Rb2SrTlSb2 (Pmc21, no. 26) / r²SCAN+rVV10 / normalized first moment of the occupied Sb 5s projected density of states about E_F: -8.92 eV / n(Sb 5p) per atom summed over filled states: 4.3 / normalized first moment of the occupied Sb 5p projected density of states about E_F: -1.96 eV
NbVCP (P-6m2, no. 187) / r²SCAN / normalized first moment of the occupied P 3p projected density of states about E_F: -4.32 eV
La5Sb2As2 (Cmce) / r²SCAN+rVV10 / normalized first moment of the occupied Sb 5p projected density of states about E_F: -2.42 eV / n(As 4s) per atom summed over filled states: 1.5 / normalized first moment of the occupied As 4s projected density of states about E_F: -10.70 eV / n(As 4p) per atom summed over filled states: 3.7 / normalized first moment of the occupied As 4p projected density of states about E_F: -2.81 eV
UAs2 (Pnma) / r²SCAN / normalized first moment of the occupied As 4p projected density of states about E_F: -2.81 eV
Sc4P3Te (P63/mmc, no. 194) / r²SCAN / normalized first moment of the occupied Te 5p projected density of states about E_F: -3.88 eV
AgGa2Te4 (P-42m, no. 111) / r²SCAN+rVV10 / normalized first moment of the occupied Te 5s projected density of states about E_F: -11.09 eV / n(Te 5p) per atom summed over filled states: 4.3 / normalized first moment of the occupied Te 5p projected density of states about E_F: -2.55 eV
Zr4SnC2Te (P-6m2, no. 187) / r²SCAN / normalized first moment of the occupied C 2p projected density of states about E_F: -3.44 eV / n(Te 5s) per atom summed over filled states: 1.7 / normalized first moment of the occupied Te 5s projected density of states about E_F: -12.56 eV / n(Te 5p) per atom summed over filled states: 4.4 / normalized first moment of the occupied Te 5p projected density of states about E_F: -4.23 eV
Y5As4Te (Immm, no. 71) / r²SCAN+rVV10 / normalized first moment of the occupied Te 5s projected density of states about E_F: -12.67 eV / n(Te 5p) per atom summed over filled states: 4.5 / normalized first moment of the occupied Te 5p projected density of states about E_F: -4.30 eV